Crystal & Symmetry & Case & Method & Workfunction [eV] \\
\hline
Cr4Mo & I4/m & (110) face, thickness t = 9.1 Å & DFT (LDA) & 3.65 \\
Al5Pd2Zr & I4/mmm & (100) face, thickness t = 8.2 Å & DFT-PBEsol & 4.54 \\